DFT results

Compound, System, Theory, Remark, Result
CH₂CHC(ads) → CHCHC(ads) + H(ads) on Al-terminated D023-ZrAl₃(110), -, rev-vdW-DF2, this method missed its lab check, forward activation barrier from the adsorbed reactant 1.30 eV
*MoO₂ → *MoO + *O on Mo₅Si₃(110) (Si-terminated), -, RPBE//rev-vdW-DF2, the saddle has no imaginary mode on a rigid slab, forward activation barrier from the adsorbed reactant 0.22 eV
reaction Sc(Me-amd)Cp2* → ScCp2* + Me-amd* on Al/Sc-terminated Al3Sc(111) precovered with 2.0 Me-amd per nm², "2.03 nm² cell, Me-amd: N,N'-dimethylacetamidinate", optB88-vdW//rev-vdW-DF2, the same calculation in rev-vdW-DF2 missed its lab check on clean surfaces' barriers, forward activation barrier from the adsorbed reactant 2.52 eV; apparent activation energy relative to the gas-phase reactant 1.41 eV
the reaction CH3CH2I* → CH3CHI* + H* on Ru(0001) precovered with 4.9 I per nm², 1.02 nm² cell, RPBE//rev-vdW-DF2, "the reactant is unbound in this method, so this means little", forward activation barrier from the adsorbed reactant 1.56 eV
the reaction CH3NCH2* → CH3N* + CH2* on Al/Cu-terminated θ-CuAl2(101), -, rev-vdW-DF2, this method missed its lab check, forward activation barrier from the adsorbed reactant 1.49 eV; apparent activation energy relative to the gas-phase reactant -0.09 eV
reaction AlCpI2* → AlCpI* + I* on Al/Rh-terminated RhAl(110), -, r²SCAN+rVV10//rev-vdW-DF2, "the same calculation in rev-vdW-DF2 missed its lab check; an adsorbate's ring lies on the surface, and has nearly left its metal", forward activation barrier from the adsorbed reactant 0.22 eV
the reaction AlI2* → AlI* + I* on Al-terminated Ni2Al3(10-11), -, optB88-vdW//rev-vdW-DF2, the same calculation in rev-vdW-DF2 missed its lab check, forward activation barrier from the adsorbed reactant 0.16 eV
CH₂NH₂* fragmentation step giving CH₂* + NH₂* on an Pt(111) slab, -, rev-vdW-DF2, this method missed its lab check, forward activation barrier from the adsorbed reactant 1.94 eV
reaction Rh(acac)(CO)2* → Rh(acac)(CO)* + CO* on Rh(111) precovered with 3.8 CO per nm², "1.57 nm² cell, acac: acetylacetonate", r²SCAN+rVV10//rev-vdW-DF2, the same calculation in rev-vdW-DF2 missed its lab check on clean surfaces' barriers; the slab's lower magnetic state isn't used, "forward activation barrier from the adsorbed reactant 0.39 eV; apparent activation energy relative to the gas-phase reactant -3.81 eV; transition-state energy relative to that on the clean surface, both referenced to the gas phase -0.10 eV"
reaction Al(Me-amd)(CH3)* → Al(Me-amd)* + CH3* on Al-terminated NiAl(100), "Me-amd: N,N'-dimethylacetamidinate", optB88-vdW//rev-vdW-DF2, "the same calculation in rev-vdW-DF2 missed its lab check; the barrier may be too low, as DFT didn't follow the whole path", forward activation barrier from the adsorbed reactant 1.13 eV
"surface reaction CH₃CH₂CH₃_ads → CH₃CHCH₃_ads + H_ads on Ti₅Si₃(0001), Si/Ti termination", -, optB88-vdW//rev-vdW-DF2, the same calculation in rev-vdW-DF2 missed its lab check; the program warned about an electronic state, forward activation barrier from the adsorbed reactant 0.43 eV; apparent activation energy relative to the gas-phase reactant -0.08 eV
"SiF₄* ⟶ SiF₃* + F* on a 15.3 nm⁻² Si-precovered, Si-terminated IrSi(011) surface (b < a < c)", slab area 1.57 × 10⁻¹⁴ cm² per cell, rev-vdW-DF2, this method missed its lab check on clean surfaces' barriers; the surface itself rearranges; the layer is metastable; DFT didn't follow the whole path, forward activation barrier from the adsorbed reactant 0.68 eV; ETS − E(separately adsorbed products) 1.95 eV; apparent activation energy relative to the gas-phase reactant 0.44 eV
reaction AlH(CH3)2* → Al(CH3)2* + H* on Al-terminated γ-TiAl(110) precovered with 7.3 Br per nm², slab area 1.37 × 10⁻¹⁴ cm² per cell, r²SCAN+rVV10//rev-vdW-DF2, "the same calculation in rev-vdW-DF2 missed its lab check on clean surfaces' barriers; the surface itself rearranges; the layer has a lower arrangement that the search missed; the barrier may be too high, as the path starts above the reactants' lowest state; the saddle has no imaginary mode on a rigid slab; may include a further rebuilding of the surface; the slab's lower magnetic state isn't used", forward activation barrier from the adsorbed reactant 0.99 eV
the reaction N2H4* → 2 NH2* on Mo(110) precovered with 2.9 (CH3)3CN per nm², 1.75 nm² cell, RPBE//rev-vdW-DF2, -, forward activation barrier from the adsorbed reactant 0.43 eV; ETS − E(separately adsorbed products) 3.23 eV
the reaction CHCC* → CH* + C2* on Sc/Si-terminated ScSi(010) (axes c < a < b), -, rev-vdW-DF2, this method missed its lab check, forward activation barrier from the adsorbed reactant 1.37 eV
MoO₂NBr(ad) → MoO₂Br(ad) + N(ad) on β-Mo₂N(001) (Mo/N-terminated), -, optB88-vdW//rev-vdW-DF2, the same calculation in rev-vdW-DF2 missed its lab check, forward activation barrier from the adsorbed reactant 0.88 eV
the reaction CCHCHCCHC* → CHCHCCHC* + C* on Mo/Si-terminated tetragonal MoSi2(110), -, RPBE//rev-vdW-DF2, "the barrier may be too low, as DFT didn't follow the whole path", forward activation barrier from the adsorbed reactant 1.59 eV
IrH(CO)₄(ads) → Ir(CO)₄(ads) + H(ads) on Ir(111) at a CO precoverage of 5.8 nm⁻², slab area 1.03 × 10⁻¹⁴ cm² per cell, rev-vdW-DF2, "this method missed its lab check on clean surfaces' barriers; the layer rearranges into a higher form than its reference, and a lower one may exist; an adsorbed state may be short-lived; it may split as it lands; only an estimate, as no saddle converged", forward activation barrier from the adsorbed reactant 0.18 eV
Cl loss from NbCl₅* to give NbCl₄* and Cl* on the Si-terminated (101̄2) facet of NbSi₂ already carrying 9.8 H adatoms per nm², slab area 1.53 × 10⁻¹⁴ cm² per cell, rev-vdW-DF2, "this method missed its lab check on clean surfaces' barriers; the surface itself rearranges; the layer rearranges into a higher form than its reference, and a lower one may exist", "forward activation barrier from the adsorbed reactant 0.25 eV; apparent activation energy relative to the gas-phase reactant -1.27 eV; transition-state energy relative to that on the clean surface, both referenced to the gas phase 0.95 eV"
the reaction Ru(C2H5)Cl3* → RuCl3* + C2H5* on Al/Ru-terminated RuAl(110), -, optB88-vdW//rev-vdW-DF2, the same calculation in rev-vdW-DF2 missed its lab check; further bonds break past the saddle, forward activation barrier from the adsorbed reactant 0.65 eV
Hf(HF)(NH)F₃* formation from Hf(NH₂)F₄* on Hf/N-terminated HfN(100), -, r²SCAN+rVV10//rev-vdW-DF2, the same calculation in rev-vdW-DF2 missed its lab check, forward activation barrier from the adsorbed reactant 2.57 eV
reaction NiCp(NO)* → Ni(Cp)* + NO* on Ni-terminated δ-Ni2Si(100) (axes b < a < c) precovered with 13.4 Si per nm², slab area 1.05 × 10⁻¹⁴ cm² per cell, r²SCAN+rVV10//rev-vdW-DF2, the same calculation in rev-vdW-DF2 missed its lab check on clean surfaces' barriers; an adsorbed state may be short-lived, forward activation barrier from the adsorbed reactant 0.74 eV
reaction Al(C2H5)* → Al* + C2H5* on Al-terminated Al3Ti(110) precovered with 10.7 C per nm², slab area 1.4 × 10⁻¹⁴ cm² per cell, r²SCAN+rVV10//rev-vdW-DF2, the same calculation in rev-vdW-DF2 missed its lab check on clean surfaces' barriers; the surface itself rearranges; the layer has a lower arrangement that the search missed; may include a further rebuilding of the surface, forward activation barrier from the adsorbed reactant 0.67 eV
the reaction SiH2Cl2* → SiH2Cl* + Cl* on Si-terminated Mo3Si(110) precovered with 14.8 F per nm², 1.35 nm² cell, rev-vdW-DF2, "this method missed its lab check on clean surfaces' barriers; the surface itself rearranges; the layer rearranges into a lower form than its reference; it may split as it lands; the layer has a lower arrangement that the search missed; counts from the reactant's rearranged layer; the top may be too high, as its layer is in a higher form than the reactant's; may include a further rebuilding of the surface", forward activation barrier from the adsorbed reactant 2.34 eV
the reaction cyclo[C(CH3)(NCH3)N(CH3)SiH]* → SiHN(C(CH3)(NCH3))(CH3)* on Ni/Si-terminated NiSi(010) (axes b < a < c), -, rev-vdW-DF2, this method missed its lab check, forward activation barrier from the adsorbed reactant 0.11 eV
TaI* dissociation to Ta* + I* on Al-terminated Al₃Ta(110) at a preadsorbed C density of 9.3 nm⁻², slab area 1.4 × 10⁻¹⁴ cm² per cell, r²SCAN+rVV10//rev-vdW-DF2, the same calculation in rev-vdW-DF2 missed its lab check on clean surfaces' barriers; the surface itself rearranges; the layer rearranges into a lower form than its reference; the layer has a lower arrangement that the search missed; counts from the reactant's rearranged layer; the search may have missed a lower arrangement of the layer; may include a further rebuilding of the surface, forward activation barrier from the adsorbed reactant 0.60 eV
the reaction Rh(CH2CHCH2)(CO)2* → Rh(CH2CCH2)(CO)2* + H* on Si-terminated MnP-type RhSi(011) (axes b < a < c) precovered with 7.6 Cl per nm², 1.58 nm² cell, RPBE//rev-vdW-DF2, "the layer rearranges into a higher form than its reference, and a lower one may exist; the barrier may be too low, as DFT didn't follow the whole path; the reactant is unbound in this method, so this means little", forward activation barrier from the adsorbed reactant 0.72 eV
reaction Co(tmeda)* → Co(CH3N(CH2)CH2CH2N(CH3)CH3)* + H* on Co/Si-terminated CoSi2(110), tmeda: tetramethylethylenediamine, rev-vdW-DF2, this method missed its lab check, forward activation barrier from the adsorbed reactant 1.18 eV